Simulation summary

Calculations on NiAs-type MgTe (space group P63/mmc, hexagonal) (under 3 GPa) with GGA-PBE yield a ΔH relative to the wurtzite (B4) phase of -86.65 meV per atom.